DFT results

At the r²SCAN on HSE06 geometries level, a carbon–carbon defect pair (C_{O}–C_{O}) in hafnium oxide (HfO₂) (space group #29) (charge +1, spin 1/2, on the O site with 4 Hf at a mean 2.18 Å and the O site with 4 Hf at a mean 2.18 Å, about C1 symmetry, nucleus: O with 4 Hf at 2.11 to 2.33 Å, 3.48 Å from the atom with the most spin) (remark: the electron may be partly the host's own; in a test radical the isotropic part was over 25% off the all-electron value) shows a ¹⁷O A_iso of -15.0 MHz and an A_dip(¹⁷O) (A∥ = A_iso + 2A_dip) of -3.79 MHz.